DFT results

r²SCAN run on Eu2CuAu3Sn4 (C222, No. 21), on the lattice of Eu2CuAu3Ge4 finished: magnetization M = 1.37 μ_B/atom